Computed values

Q: What does PBEsol give for Si: silicon with 1 Pt and 1 H added, structure 167aac?
A: The E − E_start is -0.49 eV.